| Compound | Space group | Theory | Bulk modulus [GPa] |
|---|---|---|---|
| ZnCaBa | P4/mmm | HSE06 | 18 |